Calculated properties

[r²SCAN] tetragonal PrYH₆ (space group P4/mmm): highest spin moment of any atom = 1.952 Bohr magnetons
[PET-OMat-S (machine-learned potential)] tetragonal In(110) (space group I4/mmm), 17.1 Å film: surface formation energy = 0.29 J m-2; vs lab value: In (I4/mmm): mean surface energy = 0.674 J/m² (high temperature, near melting point)
[GGA-PBEsol] ZnO, (110)-oriented film, about 9 Å thick, with Fe for the outermost Zn: work function = 4.05 eV
[DFT-LDA] monoclinic Zr₃S₂Se₂Te₂ (space group C2): D(E) averaged from about 0.4 eV below to about 0.4 eV above EF = 0.194 states/eV per atom
[HSE06@PBE] Cd2SnGeO6 (space group R3): calculated energy gap = 2.45 eV
[rev-vdW-DF2] cubic Na₃AgIn₂ (space group Fd3̄m), Ag-site Cd, 1 in 4: D(E) averaged from about 0.4 eV below to about 0.4 eV above EF = 0.348 states/eV per atom
[SCAN] trigonal ordered Sn₀.₁₂₅Ge₀.₆₂₅Si₀.₂₅ (space group P3m1), neutral vacancy on the Ge sublattice (next to 3 Si and 1 Sn), 32-atom cell: D(E) averaged from about 0.4 eV below to about 0.4 eV above EF = 0.216 states/eV per atom
[DFT-LDA] cubic ordered InSb₀.₂₅P₀.₇₅ (space group P4̄3m): atomic volume = 26.9 Å^3/atom